Simulation summary

Formula & Case & Method & Remark & Al 2p3/2 core-level shift with respect to the substrate line [eV] \\
\hline
hydroxyl-terminated α-Al₂O₃(0001) at a bridging OH coverage of 15.3 nm⁻² & Al atom (in C3H7AlO; bonded to O, and to 3 O of the surface) of the adsorbed product of the step O-H* + O-AlMe(OiPr)* → (O)2Al(OiPr)* + CH4 (earlier: AlMe2(OiPr) monomer binds at O-H and loses Me as CH4), adsorbed at a surface density of 0.73 × 10¹⁴ per cm² & HSE06 ΔSCF on r2SCAN+rVV10 geometries & its lab check passed, but had no case like this; the product may have lower forms & 0.18 \\